At the GGA-PBEsol level, interstitial aluminum in c-boron arsenide (defect charge of +1) (remark: rough, as its electronic state depends on the k-points; the force constants are rough) shows a longitudinal force constant ΦL(Al–B) for the 4 B atoms nearest to Al of 6.7 eV/Å² and a longitudinal force constant ΦL(Al–As) for the 6 As atoms nearest to Al of 5.6 eV/Å².